rVV10 gives a neutral sulfur vacancy (site 4 of 5) in hafnium tin sulfide Hf2Sn3S10 (space group P-3m1) (45-atom supercell, elemental reference states) a formation enthalpy of 1.4 eV.

r2SCAN+rVV10 predicts that a neutral fluorine vacancy in cesium potassium molybdenum fluoride Cs2KMoF6 (space group Fm-3m) (30-atom supercell, elemental reference states) (remark: doubtful: it includes the strain energy of another functional's geometry) has a formation enthalpy of 5.9 eV.

HSE06 hybrid DFT predicts that the (10-10) surface of BaO (baria) (space group P63/mmc) (15.6 Å slab) has an average nearest-neighbor distance ⟨dNN⟩ of 2.567 Å, a slab thickness d between the centres of the outermost atoms of 13.07 Å and a minimum nearest-neighbour distance of 2.526 Å.

optB88-vdW gives Mg2CuAs2O8 (space group P-1) a largest single-site spin moment (m_max) of 0.578 Bohr magnetons.

HSE06 hybrid DFT predicts that a neutral tantalum vacancy (site 1 of 2) in tantalum tungsten nitride Ta3W2N5 (space group P-6m2) (calculated in a cell of 40 atoms) has a mean density of states in a window of roughly ±0.4 eV centred on EF of 0.231 states/eV per atom.

r2SCAN+D3(BJ) predicts that ordered Hf0.5Zr0.5SeTe (space group Pm) has an a of 6.709 Å, a length of lattice vector b of 3.880 Å and a lattice parameter c of 13.08 Å.

HSE12 gives a (100)-oriented ordered Cd0.2Zn0.8S0.2Se0.8 surface (space group I-4m2) (8.0 Å slab) an electron affinity (EA) of 3.5 eV.

r2SCAN meta-GGA gives the lead cadmium tin selenide PbCdSn2Se4 (space group C2/m) a CBM effective mass of 0.18 m_0.

HSE06 hybrid DFT gives Cu substituting for Ga in Co3GaAl2 (space group P4/mmm) (1 in 4) a substitution energy of 0.9 eV.

r2SCAN meta-GGA gives sulfur incorporated on the selenium sublattice (3-fold site) in a sheet of ordered BiSbSe1.5Te1.5 (1 of 6 replaced) an a of 4.205 Å, a length of lattice vector b of 7.266 Å, a distance between the outermost atomic planes of 7.684 Å, an average distance from the impurity site to the 3 nearest atoms of 2.717 Å and a ΔA_atom/A_atom of -0.508 %.

DFT (PBEsol) predicts that the (10-11) surface of scandium sulfide Sc4S (space group R-3m) (5.8 Å slab) (remark: doubtful: the cells may differ in a second way, such as a distortion that only some of them made, so their differences needn't come from the stated change) has a mean density of states in a window of roughly ±0.2 eV centred on EF of 1.367 states/eV per atom.

DFT (PBEsol) gives the (100) surface of Sr-Ag-Zn-In compound SrAgZn2In (space group Imm2) (4.3 Å slab) a mean density of states in a window of roughly ±0.2 eV centred on EF of 0.618 states/eV per atom.

HSE06 hybrid DFT gives a neutral indium vacancy in La-Ag-In compound La5Ag2In (space group I4/mcm) (calculated in a cell of 32 atoms) a mean density of states in a window of roughly ±0.4 eV centred on EF of 1.006 states/eV per atom.

optPBE-vdW gives a neutral Rh vacancy (site 3 of 3) in Rh5Ni2 (space group I4/mmm) (35-atom cell) a mean density of states in a window of roughly ±0.4 eV centred on EF of 1.581 states/eV per atom, a spin polarisation in the vicinity of the Fermi level of -8.65 % and a largest single-site spin moment (m_max) of 0.389 Bohr magnetons.

optB88-vdW predicts that a neutral chlorine vacancy in Br2 Cl1 Zr1 (space group Amm2) (32-atom supercell, elemental reference states) (remark: doubtful: it includes the strain energy of another functional's geometry) has a formation enthalpy of 4.5 eV.

r2SCAN+rVV10 gives iodine incorporated on the tellurium sublattice in 2H-tungsten(IV) telluride (1 of 16 replaced) a substitution energy of 1.1 eV.